Calculated properties

At the rVV10 level, C4Cl3CoO4Ge (R3) (at 1 GPa) shows a conduction-band effective mass of 2.00 mₑ. At the SevenNet-l3i5 (machine-learned potential) level, SnB2VO6 (R-3) (-0.8% uniaxial strain along [0001]) shows an average volume per atom of 11 A^3/atom. According to DFT (r2SCAN), PbTi3O7 (P21/m) (+3% uniaxial strain along [010]) has an average volume per atom of 12 A^3/atom. According to DFT (r2SCAN), PtNi7 (P-6m2) (-2.4% biaxial strain in the (0001) plane) has a magnetic moment of 0.7 Bohr magnetons per atom.